DFT results

Q: What does r2SCAN meta-GGA give for Ni_Ti in hcp Ti (1 out of 36)?
A: The substitution energy is 0.1 eV.

Task: estimate the MS-PBEl result for Cd_Al in tetragonal PtPdAgAl (space group P4mm) (1 out of 8) (remark: doubtful: it includes the strain energy of another functional's geometry).
Answer: substitution energy 2.5 eV

Q: What does DFT-LDA give for Ga substituting for Al (5-fold site) in Ba2MgAl3Ge4 (space group C222) (1 in 9) (remark: doubtful: it includes the strain energy of another functional's geometry)?
A: The substitution energy is 0.0 eV.

Task: estimate the r²SCAN+D3(BJ) result for F_O (site 2 of 3) in monoclinic Ru2O5 (space group C2/c) (1 out of 20).
Answer: substitution energy -1.5 eV

Task: estimate the MACE-MPA-0 (machine-learned potential) result for S substituting for O in H2Cu3O2F4 (space group P21/c) (1 in 8) (remark: not the ground state).
Answer: substitution energy 2.6 eV

Q: What does vdW-DF-cx give for Sn_In in CsCl-type RhIn (1 out of 16) (remark: doubtful: it includes the strain energy of another functional's geometry)?
A: The substitution energy is 0.0 eV.

Task: estimate the SCAN+rVV10 result for V substituting for Si in B20 NiSi (space group P213) (1 in 16) (remark: doubtful: it includes the strain energy of another functional's geometry).
Answer: substitution energy -0.1 eV

Q: What does BEEF-vdW give for Cd_Zn (next to 4 Te) in orthorhombic Zn3STe2 (space group C222) (1 out of 12) (remark: doubtful: it includes the strain energy of another functional's geometry)?
A: The substitution energy is 0.2 eV.

Task: estimate the r2SCAN meta-GGA result for Te_Sb (site 2 of 4) in rhombohedral ordered In0.6Ga0.4P0.2Sb0.8 (space group R3m) (1 out of 16).
Answer: substitution energy 0.0 eV

Task: estimate the HSE06 hybrid DFT result for Bi_Si in trigonal AlSiCN (space group P3m1) (1 out of 18).
Answer: substitution energy 7.4 eV

Task: estimate the DFT (PBEsol) result for Sr_Y in monoclinic ordered YSc0.5Al0.5N2 (space group C2/m) (1 out of 8).
Answer: substitution energy 3.7 eV

Task: estimate the HSE06 hybrid DFT result for Sn_Sb (site 3 of 3) in triclinic Ga6PAs2Sb3 (space group P1) (1 out of 6) (remark: doubtful: it includes the strain energy of another functional's geometry).
Answer: substitution energy 0.9 eV

Q: What does PET-OMat-S (machine-learned potential) give for Co_Ni in hexagonal LaIr3Ni2 (space group P6/mmm) (1 out of 12)?
A: The substitution energy is 0.5 eV.

Task: estimate the r2SCAN meta-GGA result for Mn_Fe (site 2 of 2) in triclinic LiFeO3 (space group P1) (1 out of 6) (remark: not the ground state).
Answer: substitution energy -1.2 eV

Task: estimate the MS0 result for Sb_Al in cubic Mn2CoAl (space group F-43m) (1 out of 8) (remark: doubtful: it includes the strain energy of another functional's geometry).
Answer: substitution energy 0.7 eV

Task: estimate the r²SCAN+D3(BJ) result for Ta_Nb (site 1 of 2) in NbS3-I (1 out of 8).
Answer: substitution energy 0.2 eV

Q: What does HSE06 hybrid DFT give for In_Mg in chalcopyrite MgGeP2 (1 out of 10) (remark: doubtful: it includes the strain energy of another functional's geometry)?
A: The substitution energy is 2.0 eV.

Q: What does PET-MAD-S 1.6 (machine-learned potential) give for Sr_K in triclinic KGeTe3 (space group P-1) (1 out of 6)?
A: The substitution energy is -1.3 eV.

Task: estimate the DFT-LDA result for Zn_Al (site 3 of 3) in orthorhombic ordered In0.25Al0.75P0.25As0.75 (space group Pmm2) (1 out of 12).
Answer: substitution energy 1.3 eV

Q: What does HSE06 hybrid DFT give for Ga_Hf in rock-salt HfN (space group Fm-3m) (1 out of 16) (remark: doubtful: it includes the strain energy of another functional's geometry)?
A: The substitution energy is 4.6 eV.

Q: What does MACE-MPA-0 (machine-learned potential) give for Sn_Bi in cubic Pd3Bi2S2 (space group I2_13) (1 out of 8)?
A: The substitution energy is -0.3 eV.

Q: What does HSE06 hybrid DFT give for Hf_Ca in tetragonal CaPt4Si2 (space group P4_2/mnm) (1 out of 4) (remark: doubtful: it includes the strain energy of another functional's geometry)?
A: The substitution energy is 0.5 eV.

Q: What does PET-MAD-S 1.6 (machine-learned potential) give for Nb substituting for Sc in Sc2ZnAl3 (space group R-3m) (1 in 8)?
A: The substitution energy is 0.7 eV.

Q: What does rev-vdW-DF2 give for Ta_Zr in trigonal ordered Hf1.5Zr0.5BiP (space group P3m1) (1 out of 4) (remark: doubtful: it includes the strain energy of another functional's geometry)?
A: The substitution energy is 1.7 eV.

Task: estimate the r²SCAN+D3(BJ) result for As_O (site 2 of 3) in Ruddlesden–Popper Sr3V2O7 (space group I4/mmm) (1 out of 28) (remark: doubtful: the cells may be in different spin or electronic states, so their differences needn't come from the stated change).
Answer: substitution energy 5.8 eV

Q: What does HSE06 hybrid DFT give for Ge_Sn (next to 4 Au and 2 Sb) in tetragonal AuSn3Sb2 (space group I4/mmm) (1 out of 15)?
A: The substitution energy is 0.8 eV.

Task: estimate the PET-MAD-S 1.6 (machine-learned potential) result for Sn_Al (10-fold site) in tetragonal NiAl5 (space group I4/mcm) (1 out of 40).
Answer: substitution energy 1.2 eV

Q: What does r²SCAN+D3(BJ) give for vanadium substituting for W (next to 6 S) in orthorhombic NbW3S6Se2 (space group Imm2) (1 out of 6)?
A: The substitution energy is -0.1 eV.

Q: What does r2SCAN meta-GGA give for W_Sc in NiAs-type ScTe (1 out of 24)?
A: The substitution energy is 5.0 eV.

Q: What does HSE06 hybrid DFT give for Cl_O (next to 3 V) in monoclinic CaV2O5 (space group P2_1/m) (1 out of 20)?
A: The substitution energy is 4.1 eV.

Task: estimate the r2SCAN meta-GGA result for Al_Si (next to 3 Co and 1 Ni) in rhombohedral TaCoNiSi3 (space group R3m) (1 out of 12).
Answer: substitution energy 0.5 eV

Task: estimate the HSE06 hybrid DFT result for O_P (site 1 of 2) in monoclinic In3NPAs (space group Cm) (1 out of 6) (remark: doubtful: it includes the strain energy of another functional's geometry).
Answer: substitution energy -1.1 eV